Computed values

* β-Si3N4(0001) with 6.0 NH2 and 6.0 NH per nm², band of the scissor of NH2 bonded to Si (2 modes per cell) at the reacting site after the step N-H* + Si(nPr)Cl3 → N-Si(nPr)Cl2* + HCl, 1.5 nm² cell: PBEsol (remark: such values missed their lab check in r2SCAN+rVV10; the product may have lower forms) intensity-weighted band centre (harmonic) 1442 1/cm
* bare Ru(0001), band of the symmetric Ru-C stretch of CH3 bonded to three Ru (mixed with the skeletal bend at Ru bonded to C and 9 Ru; one mode per cell) at the reacting site before the step Me* + H* → CH4 (earlier: CH4 dissociates at a bond to H), 1.0 nm² cell: rev-vdW-DF2 (remark: such values missed their lab check in r2SCAN+rVV10) harmonic frequency 379 1/cm
* a-SiO2 terminated by OH at an areal density of 4.1 nm⁻², band of the skeletal bend at CH bonded to two C and Hf (mixed with the bend of CH bonded to two C and Hf; skeletal bend at Hf bonded to five C, N and two O; 2 modes per cell) at the reacting site after the step O-H* + O-Hf(C5H5)(NMe2)2* → (O)2Hf(C5H5)(NMe2)* + HNMe2 (earlier: HfCp(NMe2)3 binds at O-H and loses NMe2 as HNMe2), simulation cell of 1.5 nm²: PBEsol (remark: such values missed their lab check in r2SCAN+rVV10; one small patch, and a learned potential made the glass; the product may have lower forms) intensity-weighted band centre (harmonic) 829 1/cm
* corundum (alumina), defect pair of a substitutional C impurity at the Al site and a substitutional Ca impurity at the Al site (C(Al)–Ca(Al)), charge 0, C1 symmetry, local vibrational mode: the 3rd highest of 3, mostly of atoms other than the defect's C: r2SCAN (remark: its lab check passed, but had no case like this) harmonic vibrational frequency 1074 1/cm, harmonic wavenumber ν̃ with the defect's carbon-12 atom replaced by carbon-13 1071 1/cm